First-principles data

With rev-vdW-DF2//r2SCAN+rVV10, we obtain for the reaction C2H5O* + H2 → EtOH + H* at a full inhibitor layer of ethanol (bound by EtOH → C2H5O* + ½ H2; 5.9 per nm²) on bare Mo(110) slab (1.54 nm² cell) (remark: r2SCAN+rVV10 missed its lab check on layers' densities and losses; the reference surface relaxed to a lower form) a reaction energy between isolated reactants and isolated products of 0.35 eV.

With optB88-vdW//rev-vdW-DF2, we obtain for Ru(cyclo-C(CH<sub>2</sub>CH<sub>2</sub>)CHCHCHCH)* → Ru* + cyclo-C(CH<sub>2</sub>CH<sub>2</sub>)CHCHCHCH* on Ru(10-11) (remark: this method puts whole depositions too far uphill) a reaction energy with each species adsorbed separately of -0.07 eV.

With HSE06-D3(BJ)//r2SCAN+rVV10, we obtain for the reaction O-H* + Ru(PhEt)(Et-chd) → O-Ru(PhEt)(Et-chd·H)* (Ru(PhEt)(Et-chd) = (1-ethyl-1,4-cyclohexadiene)(ethylbenzene)ruthenium) at a full inhibitor layer of (dimethylamino)trimethylsilane (bound by SiMe3(NMe2) + H* → SiC3H9* + C2H7N; 2.8 per nm²) on a-SiO<sub>2</sub> (4.1 OH/nm²) (1.45 nm² cell) (remark: not checked against measurements; a spectator ligand has slipped on or left its metal; one patch of a glass that a learned potential made; the slab has a lower form) a ΔE<sub>rxn</sub> (separated reactants → adsorbed products) of 2.28 eV.